Calculated properties

We ran DFT-r2SCAN on ScMn6AlGe5 [P-6m2] and found that its mass density is 6.84 g/cm3, its energy above the convex hull of competing phases is 52 meV per atom, its cohesive energy (E_coh) is 3.83 eV/atom and its DOS at EF is 0.48 per eV per atom.
We ran DFT-r2SCAN on Fe₂MoAl [Fm3̄m, No. 225] and found that its mass density is 7.51 g/cm3, its energy above the convex hull of competing phases is 99 meV per atom, its cohesive energy (E_coh) is 4.75 eV/atom and its DOS at EF is 0.54 per eV per atom.